r2SCAN meta-GGA predicts that a Cl atom occupying a P lattice site in TiPt₅P (No. 123) (1 in 4) has an energy of substitution of 3.82 eV. optB88-vdW gives a Sn atom occupying a Ga lattice site in ScRu₂Ga₂ (No. 127) (1 in 12) (remark: doubtful: it includes the strain energy of another functional's geometry) an energy of substitution of 1.41 eV. HSE06 hybrid DFT gives an Ag atom occupying an Ir lattice site in BaIrNiCu (No. 160) (1 in 8) (remark: doubtful: it includes the strain energy of another functional's geometry) an energy of substitution of 0.31 eV. PBEsol+D3 predicts that an Au atom occupying a Hg lattice site in Li₂HgSnTe₄ (No. 121) (1 in 4) (remark: doubtful: it includes the strain energy of another functional's geometry) has an energy of substitution of 0.97 eV. DFT (PBEsol) gives an I atom occupying a Se lattice site (next to 1 Nb and 2 Zr) in a sheet of Zr₂NbSe₆ (1 in 18) an energy of substitution of 0.19 eV. r²SCAN+rVV10 gives Zn substituting for In in InAl4P2As3 (I-4m2) (1 in 5) an energy of substitution of 0.72 eV. HSE06 hybrid DFT predicts that a Sb atom occupying a P lattice site in a sheet of AgP₂VS₆ (1 in 4) (remark: not the ground state) has an energy of substitution of 1.42 eV. PET-OMAD-S (machine-learned potential) gives a Ca atom occupying a Sr lattice site in Sr₂Pt₃AgAl₄ (No. 115) (1 in 8) an energy of substitution of -0.15 eV. DFT (PBEsol) gives a Ru atom occupying a W lattice site in D019 WIr₃ (No. 194) (1 in 6) an energy of substitution of 1.68 eV. WC gives a Ga atom occupying a Ni lattice site in NiSi (No. 59) (1 in 16) (remark: doubtful: it includes the strain energy of another functional's geometry) an energy of substitution of 2.97 eV. DFT-LDA predicts that a N atom occupying a Ge lattice site (site 2 of 4) in SnGe₅ (No. 20) (1 in 20) has an energy of substitution of 1.49 eV. DFT (PBEsol) gives a Na atom occupying a Ge lattice site in half-Heusler TiPtGe (1 in 8) an energy of substitution of 3.94 eV. PET-OMAD-S+D3(BJ) (machine-learned potential) gives a P atom occupying a Te lattice site in WSTe (No. 187) (1 in 8) an energy of substitution of -0.36 eV. MACE-MPA-0+D3(BJ) (machine-learned potential) predicts that a Te atom occupying a Ti lattice site in BaTiO₃ (No. 38) (1 in 6) has an energy of substitution of 6.67 eV. r²SCAN+rVV10 predicts that Pb substituting for Ga in LaZrNi4Ga2 (P-6m2) (1 in 8) has an energy of substitution of 1.29 eV. DFT (PBEsol) predicts that As substituting for Bi in tetragonal scheelite BiVO4 (I41/a) (1 in 4) has an energy of substitution of 1.35 eV. r²SCAN+SOC gives Zn substituting for Ga in Cu2Ga2SeTe3 (C2) (1 in 8) (remark: doubtful: it includes the strain energy of another functional's geometry) an energy of substitution of -0.03 eV. HSE06 hybrid DFT gives a Sn atom occupying a Ga lattice site in YPdGa₂ (No. 63) (1 in 16) an energy of substitution of 0.12 eV. r²SCAN+rVV10 gives an Ir atom occupying a Co lattice site (12-fold site) in Co₂Al₅ (No. 194) (1 in 8) an energy of substitution of -1.30 eV. r2SCAN meta-GGA predicts that a N atom occupying a P lattice site in Ba₄P₂S (No. 141) (1 in 8) has an energy of substitution of 1.97 eV. PET-MAD-S 1.6 (machine-learned potential) predicts that a Sn substitutional in bcc V (1 in 32) has an energy of substitution of -0.56 eV. DFT (PBEsol) gives a P atom occupying a C lattice site (site 2 of 2) in Hf₅C₃Sn₂ (No. 12) (1 in 9) (remark: doubtful) an energy of substitution of 0.56 eV. MACE-MPA-0 (machine-learned potential) gives a Bi atom occupying a Pb lattice site in MgPbF₆ (No. 148) (1 in 4) an energy of substitution of -0.73 eV. r²SCAN+SOC gives an I atom occupying a Te lattice site in Cu₂HgGeSe₂Te₂ (No. 5) (1 in 8) (remark: doubtful: it includes the strain energy of another functional's geometry) an energy of substitution of 0.47 eV.